When W thermal ALD on W(110) with WCl5 as the precursor and CH3OH as the co-reactant (doses: 10 Pa for 2 s then 100 Pa for 10 s, with 5 s purges) is calculated with a mean-field microkinetic model on r2SCAN+rVV10//rev-vdW-DF2 (worse than guessing on published processes) (remark: this model missed its lab check; saturation is unsure, as dense layers rebuild the surface; no growth of W, with solid WCl2 favoured; that may be false, as this functional puts deposition too far uphill), the net W growth per cycle (300 °C) is 0.00 atoms/nm².